First-principles data

Within DFT (r2SCAN), an O atom (bonded to 2 In, 1 Ga and 1 Zn; 3.18 Å from the defect) at an O vacancy (charge 0; the missing O was bonded to 2 Ga and 1 Zn; nearest metals Zn at 1.4 Å, Ga at 1.6 Å, Ga at 2.6 Å, Ga at 3.2 Å and Zn at 3.5 Å) in InGaZnO$_4$ (amorphous, quench rate = 3 K/ps) (remark: such values missed their lab check; a learned potential made the glass; the sign means little, as η is near 1) is found to have a ¹⁷O NMR quadrupolar coupling parameter C_Q of -3.04 MHz and a quadrupolar asymmetry parameter η$_Q$ of 0.96.